Calculated properties

Crystal  System  Functional  Remark  Valence band maximum below the vacuum level [eV]
WS2  sheet, -0.5% biaxial strain in its plane  PBE  -  5.69
CoI<sub>2</sub>  two-dimensional structure  PBE+U  doubtful  5.95
AlNbAs<sub>2</sub>I<sub>2</sub>  two-dimensional structure  PBEsol  doubtful  5.69
Sn2NBr  sheet, +1.6% uniaxial strain in its plane, at right angles to a shortest lattice vector  HSE06@PBE  -  5.69
NiCl<sub>2</sub>  two-dimensional structure  HSE06  -  7.97
SnSe  two-dimensional structure, -1% in-plane biaxial strain  HSE03  doubtful: the k-points may have missed a band edge, or a crossing of bands  4.20
ordered Sb<sub>2</sub>Se<sub>1.5</sub>Te<sub>1.5</sub>  two-dimensional structure  HSE06@PBE  doubtful  5.13
PbFI  two-dimensional structure, -0.75% in-plane biaxial strain  r²SCAN  -  6.84
ordered InSe<sub>0.5</sub>S<sub>0.5</sub>  two-dimensional structure, -1.2% in-plane biaxial strain  PBEsol  doubtful  6.30
In<sub>3</sub>Se<sub>2</sub>S  two-dimensional structure, +1% in-plane biaxial strain  HSE06@PBE  doubtful  6.50
Hf2Sn2TeS3Se4  sheet  PBE  -  5.86
SnO  two-dimensional structure  r²SCAN+D3(BJ)  -  5.81
ordered Zr<sub>0.5</sub>Ti<sub>0.5</sub>SnS<sub>4</sub>  two-dimensional structure  LDA  -  6.63
ordered Mo<sub>0.75</sub>W<sub>0.25</sub>S<sub>2</sub>  two-dimensional structure  PBEsol  -  5.79
CPH6F  sheet  LDA  doubtful  6.72
ordered AlSe<sub>0.5</sub>S<sub>0.5</sub>  two-dimensional structure, -0.75% in-plane biaxial strain  HSE06  doubtful  6.69